Computed values

1. Bi4 Hf1 Pt4 Zr2 in I-42m, +3.38% shear strain between [100] and [001]: r2SCAN (remark: doubtful: two programs disagree under PBEsol) calculated direct gap Eg,dir 0.629 eV
2. WPtGe in Pnma: PET-OMat-S (machine-learned potential) wavenumber of the lowest-lying optical phonon at the Brillouin zone centre (negative if imaginary) 53.98 cm-1
3. CCl3F3Ge in C2/m, +2% uniaxial strain along [100]: r²SCAN+D3(BJ) strain energy 0.326 meV atom⁻¹, uniaxial stress (tension positive) 0.221 GPa
4. CaGd2Zn6 in P6/mmm: PBEsol calculated band gap Eg 0.00 eV
5. As2 Ni1 U1 in P4/nmm: LDA+SOC (remark: not the ground state) DOS within ~0.2 eV of EF 1.446 states/eV per atom, maximum site-projected spin moment 0.887 μ_B, largest single-atom μ_orb (magnitude) 1.586 μ_B
6. Al2 Ga6 S3 Se5 in P3m1, at 2 GPa: rev-vdW-DF2 calculated direct gap Eg,dir 1.241 eV
7. O8 Pb5 Sn3 in I4mm: LDA electron band mass 0.25 m_0
8. K5PdAgO2 in P4/mmm, +1% uniaxial strain along [001]: M06-2X (remark: doubtful) calculated direct gap Eg,dir 3.327 eV
9. La1 O2 Te1 Y1 in I4mm, -0.8% biaxial strain in the (001) plane: BLYP electron band mass 5.27 m_0
10. Ga1 Li1 Pd1 Zr1 in P-43m: r²SCAN+rVV10 DOS within ~0.4 eV of EF 0.258 states/eV per atom
11. Ca4 O8 Ru1 Ti1 in Cmmm: r2SCAN E_f -2.88 eV/atom
12. Se7 Sn5 in P-3m1, on the lattice of Sn5Te7: LDA DOS within ~0.4 eV of EF 0.439 states/eV per atom
13. Al2 Cl2 S1 Se1 in Pm: QSGW calculated band gap Eg 6.26 eV
14. SrCoAl2 in Cmcm: HSE06 DOS within ~0.2 eV of EF 0.422 states/eV per atom
15. Mo1 Zr7 in P4/mmm: r2SCAN V/N 22.2 Å³ per atom
16. TiNiSn in F-43m, on the lattice of ZrNiSn: r2SCAN Hill shear modulus 57.99 GPa, Hill Young's modulus EH 141.1 GPa, C11 162.6 GPa, C12 43.20 GPa, C44 56.88 GPa [measured: unstrained TiNiSn (half-Heusler, F-43m): shear modulus = 67.5 GPa (isotropic polycrystal, printed as c44, RUS), Young's modulus = 171.6 GPa (polycrystal, RUS)]
17. S8 Ta2 Ti1 V1 in P2/m: r²SCAN+D3(BJ) total magnetic moment per atom 0.16 μB/atom
18. PbHgZn2Te2Se2 in P1: HSE06 V/N 30.5 Å³ per atom
19. Bi2 Ni1 Ru1 Ti2 in I-42d, on the lattice of Ti2RuNiSb2: PBEsol+DMFT largest screened d-shell local moment in the paramagnetic phase 0.000 μ_B, maximum short-time (τ = 0) d-shell moment 1.611 μ_B
20. TaMoN2 in Pmm2, Pmm2 order with 33% unlike pairs: PET-OMAD-S (machine-learned potential) configurational energy relative to the ordered Pmm2 structure containing 17% unlike pairs -11.41 meV atom⁻¹
21. Ge2 H6 O2 S1 in Cmcm: r²SCAN+D3(BJ) electron band mass 0.78 m_0
22. Pd12 Sc3 Ti1 in P-3m1: SevenNet-0 (machine-learned potential) compression modulus 144 GPa
23. Co1 In1 Mn2 N1 in P4/mmm, -2% biaxial strain in the (001) plane: PET-OMat-S (machine-learned potential) V/N 11.4 Å³ per atom
24. MgCdC2N4 in R-3m, on the lattice of MgZnC2N4: evGW0@r²SCAN calculated direct gap Eg,dir 5.555 eV
25. Al2 Pd1 in Fm-3m: HSE06 E_f -0.72 eV/atom
26. TiPdGe in Pnma, at 20 GPa: SCAN DOS within ~0.4 eV of EF 0.343 states/eV per atom
27. C1 V2 in P-3m1, -1.2% uniaxial strain along [0001]: HSE06 DOS within ~0.2 eV of EF 0.317 states/eV per atom, mean Fermi speed 2.898 10⁵ m/s, strain energy 2.318 meV atom⁻¹, uniaxial stress (tension positive) -6.026 GPa
28. ordered Si2.5Sn1.5C in Cm, at 5 GPa: r2SCAN cell parameter a 13.38 Å, lattice parameter b 3.251 Å, unit-cell edge length c 9.833 Å, density ρ 4.850 g cm⁻³, mean nearest-neighbour distance 2.125 Å, d_min(Si–first shell) 1.810 Å
29. Ni3 P1 Sr4 in Pmm2, on the lattice of Sr4Pt3P: PET-OMat-S (machine-learned potential) Hill shear modulus 14.68 GPa, Hill Young's modulus EH 36.55 GPa, ν_VRH 0.245, longitudinal acoustic velocity (polycrystalline average) 3.204 km s⁻¹, transverse sound velocity vt of the polycrystalline aggregate 1.862 km s⁻¹, θD from elastic constants 204.2 K
30. As1 O4 Sc4 in I4/m: r2SCAN density ρ 4.337 g cm⁻³, mean nearest-neighbour distance 2.234 Å, cell parameter a 7.493 Å, unit-cell edge length c 4.347 Å, ⟨d⟩ from the O site to its 5 NNs 2.204 Å
31. Cr1 Cu3 in Pmmn, -2% biaxial strain in the (001) plane: PBEsol maximum distance from Cu to its first-shell neighbors 2.651 Å, strain perpendicular to the (001) plane 2.011 %
32. Au2 Ba4 P1 Sb1 in P2/m: PET-OMat-S+D3(BJ) (machine-learned potential) E_f -0.79 eV/atom